DFT results

Q: What does r2SCANh give for K7Ti4ON7 in Pmc21?
A: The mean atomic volume is 19.0 Å^3/atom.

Task: estimate the r2SCAN meta-GGA result for Sr8La4Cu3O6N6 in Immm.
Answer: mean atomic volume 17.6 Å^3/atom